First-principles data

| Crystal | Symmetry | Theory | Atomic volume [Å³ per atom] |
|---|---|---|---|
| BaBi2O6 | P-31m | r2SCAN | 17.5 |